HSEsol gives Na₂HgSnS₄ in No. 82 a calculated bandgap energy of 2.59 eV. r²SCAN predicts that Fe6Ga2Al in P-3m1 has a largest atomic magnetic moment of 2.76 μB, a J_s of 1.56 T, an abs(P(E_F)) of 36 % and an energy gain of the FM state over the most stable alternative spin configuration of 40 meV per magnetic atom.